Formula	Case	Theory	Remark	Result
reaction Al(CH3CH(CH2)CH3)(acac)* → Al(CH3CH(CH2)CH3)* + acac* on Al/Cu-terminated θ-CuAl2(101)	acac: acetylacetonate	rev-vdW-DF2	this method puts whole depositions too far uphill	reaction energy relative to isolated adsorbed species, without coadsorbate interactions 0.77 eV
reaction ZrBr$_4$* + SiI$_3$* → ZrBr$_3$* + SiBrI$_3$* on Si-terminated ZrSi$_2$(021) (axes c < a < b)	-	optB88-vdW//rev-vdW-DF2	this method puts whole depositions too far uphill; an adsorbed state has a lower form, perhaps behind a barrier	reaction energy relative to isolated adsorbed species, without coadsorbate interactions 0.84 eV
CHCCHCHCO(ads) → CHCHCCH(ads) + CO(ads) on Ir(100)	-	optB88-vdW//rev-vdW-DF2	not checked against measurements	reaction energy relative to isolated adsorbed species, without coadsorbate interactions -0.89 eV
Ta(110) with a terrace Br coverage of 0.8 nm⁻²	etch step *TaBr3 + *Br → TaBr4(g) (the Ta is an adatom, and takes Br from the terrace), in-plane supercell area: 1.23 nm2	RPBE//r2SCAN+rVV10	not checked against measurements; the open-shell product is less sure	ΔE$_{rxn}$ (to separated products) 3.57 eV; desorption energy of the gaseous product from its lowest adsorbed form found 3.08 eV
organosilica glass (SiCOH) with equimolar CH3 and Si (model composition Si$_{22}$C$_{22}$O$_{33}$H$_{66}$)	reaction Si-CH3 + HBr → Si-Br + CH4 of one molecule with one Si-CH3 bond, 1.85 Å bond selected for a low-energy activated complex, first shell of 2 O and 2 C for the attacked Si, 3 H and 1 Si for the leaving C, Si–C–neighbor angles 111°, 111°, 113°	rev-vdW-DF2 on r2SCAN+rVV10 geometries	the same calculation in r2SCAN+rVV10 missed its lab check on reaction energies; the glass is a bond-switching model	reaction energy ΔE (from the isolated molecule and bare glass, byproduct released as gas, negative if favorable) -1.07 eV
hydroxylated wurtzite ZnO(0001), with 5.6 bridging OH per nm²	etch step *Zn + *OH + HI(g) → *Zn-I + H2O(g) (HI turning OH into H2O), 1.08 nm² cell	HSE06-D3(BJ)//r2SCAN+rVV10	not checked against measurements; the polar slab has an unscreened field	net energy change from isolated reactants to isolated products -1.69 eV; reaction energy E$_{rxn}$ (separated reactants to separated products, best of the sites sampled) -1.90 eV; ΔE (separated reactants → adsorbed products) -2.79 eV
the reaction Al(acac)(CH3)* → Al(CH3)* + acac* on Al/Cu-terminated η2-CuAl(001) (axes b < c < a)	acac: acetylacetonate	rev-vdW-DF2	this method puts whole depositions too far uphill	reaction energy relative to isolated adsorbed species, without coadsorbate interactions 1.27 eV
CH$_3$C(CH$_2$)N(ads) → CH$_2$C(CH$_2$)N(ads) + H(ads) on Al-terminated NiAl(100)	-	r2SCAN+rVV10//rev-vdW-DF2	not checked against measurements	reaction energy relative to isolated adsorbed species, without coadsorbate interactions -1.03 eV
reaction Ni(EtCp)* + H* → Ni* + EtCpH* on Ni/Si-terminated NiSi(010) (axes b < a < c)	EtCpH: 1-ethylcyclopentadiene	rev-vdW-DF2	this method puts whole depositions too far uphill	reaction energy relative to isolated adsorbed species, without coadsorbate interactions -0.32 eV
α-cristobalite SiO2(101) with 4.9 single silanols per nm²	etch step (*O)SiF3 + HCl(g) + H2O(g) → *OH + H2O(g) + SiClF3(g) (HCl breaking the last Si-O back bond, with H2O as the proton's relay; once the site has reacted with 2 HF), 1.63 nm² cell	rev-vdW-DF2//r2SCAN+rVV10	not checked against measurements	net energy change from isolated reactants to isolated products 0.44 eV; reaction energy E$_{rxn}$ (separated reactants to separated products, best of the sites sampled) 0.30 eV; ΔE (separated reactants → adsorbed products) -0.33 eV; combined desorption energy of the two volatile products 0.78 eV
Si(100)-(2×1), with one H on each dimer atom	etch step (*Si)2(*SiH)SiH + H(g) → (*Si)(*SiH)SiH2 + *Si• (H• breaking the Si-Si back bond; biaxially strained by -2%), 1.14 nm² cell	rev-vdW-DF2//r2SCAN+rVV10	not checked against measurements	reaction energy from separated reactants to product -1.07 eV
hydrogenated a-SiC containing 42 atom % H (Si$_{40}$C$_{44}$H$_{60}$ supercell)	reaction Si-H + HBr → Si-Br + H2 of one molecule with one Si-H bond, single representative site, d(Si–H) = 1.49 Å, attacked Si coordination: 2 H + 2 C, leaving H coordination: 1 Si	PBE0-D3(BJ) on r2SCAN+rVV10 geometries	the same calculation in r2SCAN+rVV10 missed its lab check on reaction energies; the glass is a bond-switching model	reaction energy ΔE (from the isolated molecule and bare glass, byproduct released as gas, negative if favorable) -0.21 eV
AlH(CH$_3$)$_2$* dissociation to AlH(CH$_3$)* and CH$_3$* on the Al-terminated RuAl(100) surface at a precoverage of 22.3 Ru nm⁻²	periodic surface cell of 1.07 square nanometres	rev-vdW-DF2	this method puts whole depositions too far uphill; a bond is so stretched that an adsorbate may be little more than its pieces; the program warned about an electronic state; an adsorbed state may be short-lived; it may split as it lands; the surface itself rearranges; the layer rearranges into a lower form than its reference; the layer has a lower arrangement that the search missed; the layer is metastable	reaction energy relative to isolated adsorbed species, without coadsorbate interactions -0.59 eV
F-terminated Ge(110) with one F per top-layer Ge atom	etch step (*Ge)GeF3 + F(g) → *Ge• + GeF4(g) (F• breaking the last Ge-Ge back bond; once the site has reacted with 2 F2), in-plane supercell area: 1.36 nm2	RPBE//r2SCAN+rVV10	not checked against measurements; other bonds change too	energy of reaction between the separated reactants and the separated products -4.79 eV; ΔE$_{rxn}$ (separated reactants → adsorbed products, before desorption) -4.35 eV; reaction energy of the product desorption step -0.44 eV
bond-breaking step CH$_3$CH$_2$OH* → CH$_2$CH$_2$OH* + hydrogen adatom on molybdenum (110) with a preadsorbed C$_6$H$_6$ density of 1.7 nm⁻²	periodic surface cell of 1.75 square nanometres	RPBE//rev-vdW-DF2	not checked against measurements	reaction energy relative to isolated adsorbed species, without coadsorbate interactions -0.18 eV
reaction Rh(CH$_2$CHCH$_2$)* + H* → Rh* + CH$_3$CHCH$_2$* on Rh(100)	-	optB88-vdW//rev-vdW-DF2	this method puts whole depositions too far uphill	reaction energy relative to isolated adsorbed species, without coadsorbate interactions 0.26 eV
borophosphosilicate glass (BPSG) with 3 B and 2 P atoms per 14 Si atoms (Si$_{28}$B$_6$P$_4$O$_{75}$ cell)	reaction P-O + H2S → P-SH + H-O of one molecule with one P-O bond, single P–O bond (1.57 Å) chosen for low TS and product energies, attacked P with 4 O neighbours, leaving O with 1 P and 1 Si neighbours at an angle of 151° to the bond	PBE0-D3(BJ) on r2SCAN+rVV10 geometries	the same calculation in r2SCAN+rVV10 missed its lab check on reaction energies; the glass is a bond-switching model	reaction energy relative to the gas-phase molecule and the pristine glass (negative = exothermic) -0.08 eV
GaN(10-10), with one OH on each top Ga and one H on each top N	etch step *Ga + *NH + HF(g) + H2O(g) → *Ga-F + *NH-H + H2O(g) (HF splitting its H-F bond over Ga and NH, with H2O as the proton's relay), 0.99 nm² cell	r2SCAN+rVV10	not checked against measurements; other bonds change too	net energy change from isolated reactants to isolated products -0.94 eV; ΔE (separated reactants → adsorbed products) -1.65 eV; energy required to desorb the volatile reaction product 0.71 eV
organosilicate glass (SiCOH) with one methyl group to three Si (modelled as Si30C10O55H30)	reaction Si-O + CH3OH → Si-OCH3 + H-O of one molecule with one Si-O bond, mean over 3 typical bonds	PBE0-D3(BJ) on r2SCAN+rVV10 geometries	the same calculation in r2SCAN+rVV10 missed its lab check on reaction energies; the glass is a bond-switching model	reaction energy relative to the gas-phase molecule and the pristine glass (negative = exothermic) 0.45 eV
reaction Mo((CH3)3CN)2(NH3)* → Mo((CH3)3CNH)((CH3)3CN)(NH2)* on Mo/N-terminated β-Mo2N(001)	-	optB88-vdW//rev-vdW-DF2	this method puts whole depositions too far uphill; the program warned about an electronic state	reaction energy relative to isolated adsorbed species, without coadsorbate interactions -0.46 eV
SiH$_3$Cl(ads) → SiH$_3$(ads) + Cl(ads) over Si-precovered (14.4 per nm²) Ru/Si-terminated RuSi(110) of the CsCl type	periodic surface cell of 0.97 square nanometres	r2SCAN+rVV10//rev-vdW-DF2	not checked against measurements; the surface itself rearranges	reaction energy relative to isolated adsorbed species, without coadsorbate interactions -0.48 eV
reaction Al(iPr-amd)Cl* → Al(iPr-amd)* + Cl* on Al-terminated Ni2Al3(10-11)	iPr-amd: N,N'-diisopropylacetamidinate	optB88-vdW//rev-vdW-DF2	this method puts whole depositions too far uphill	reaction energy relative to isolated adsorbed species, without coadsorbate interactions 0.26 eV
the reaction AlH(CH3)2* → AlH(CH3)* + CH3* on Al/Rh-terminated RhAl(110) precovered with 15.8 Al per nm²	1.01 nm² cell	r2SCAN+rVV10//rev-vdW-DF2	this method puts whole depositions too far uphill; the surface itself rearranges; an adsorbed state may be short-lived	reaction energy relative to isolated adsorbed species, without coadsorbate interactions 0.05 eV
SiI$_2$CH$_3$(ads) → SiICH$_3$(ads) + I(ads) on Si-terminated Mo$_5$Si$_3$(110)	-	rev-vdW-DF2	not checked against measurements	reaction energy relative to isolated adsorbed species, without coadsorbate interactions -1.13 eV
a-LaAlO$_3$	reaction La-O + H2 → La-H + H-O of one molecule with one La-O bond, at one 2.22 Å bond selected for low product energy, attacked La coordinated by 6 O, leaving O by 3 La, La–O–La angles of 118° and 127° to the breaking bond	rev-vdW-DF2 on r2SCAN+rVV10 geometries	the same calculation in r2SCAN+rVV10 missed its lab check on reaction energies; a learned potential made the glass; the search is unsure in glasses with a metal; the attacked bond doesn't fully break	reaction energy relative to the gas-phase molecule and the pristine glass (negative = exothermic) -0.03 eV
OH-terminated amorphous InGaZnO$_4$ (6.9 OH nm⁻²)	reaction O-H* + Zr(NEtMe)4 → O-Zr(NEtMe)3* + HNEtMe (first ligand exchange), computational cell spanning 1.16 nm^2	r2SCAN+rVV10	not checked against measurements; one patch of a glass that a learned potential made; the path is probably at a poor site	net energy change from isolated reactants to isolated products -2.10 eV; energy of the adsorbed products relative to the separated reactants, prior to desorption -2.32 eV; energy cost of releasing the product molecule from the surface into the gas phase 0.21 eV
reaction Hf(MeCp)(NH)* → Hf(NH)* + (MeCp)* on Hf/N-terminated HfN(100)	-	optB88-vdW//rev-vdW-DF2	this method puts whole depositions too far uphill	reaction energy relative to isolated adsorbed species, without coadsorbate interactions 1.02 eV
CH$_2$CH(ads) → C$_2$H$_2$(ads) + H(ads) on Ti$_5$Si$_3$(0001) with mixed Si/Ti termination	-	optB88-vdW//rev-vdW-DF2	not checked against measurements; the program warned about an electronic state	reaction energy relative to isolated adsorbed species, without coadsorbate interactions -1.90 eV
elementary step *HI → *H + *I on the Co/Si-terminated (110) surface of CoSi$_2$	-	r2SCAN+rVV10//rev-vdW-DF2	not checked against measurements	reaction energy relative to isolated adsorbed species, without coadsorbate interactions -1.54 eV
SiFI* → SiI* + F* on the Mo/Si-terminated (110) surface of tetragonal MoSi$_2$	-	r2SCAN+rVV10//rev-vdW-DF2	not checked against measurements	reaction energy relative to isolated adsorbed species, without coadsorbate interactions 0.21 eV
β-Si3N4(0001) with 6.0 NH2 and 6.0 NH per nm²	etch step (*N)2SiF2 + HF(g) + H2O(g) → (*N)SiF3 + *NH + H2O(g) (HF breaking the Si-N back bond, with H2O as the proton's relay; once the site has reacted with 1 HF; the site also has a dative bond to *NH2), 1.50 nm² cell	HSE06-D3(BJ)//r2SCAN+rVV10	not checked against measurements	energy of reaction between the separated reactants and the separated products -0.54 eV; ΔE$_{rxn}$ (separated reactants → adsorbed products, before desorption) -0.94 eV
diamond(111) with a full monolayer of H on the top C atoms, one each	etch step (*C)3CH + Cl(g) → (*C)3C• + HCl(g) (Cl• taking H), in-plane supercell area: 0.88 nm2	RPBE//r2SCAN+rVV10	not checked against measurements; without the halogen atom's spin-orbit coupling	energy of reaction between the separated reactants and the separated products -0.27 eV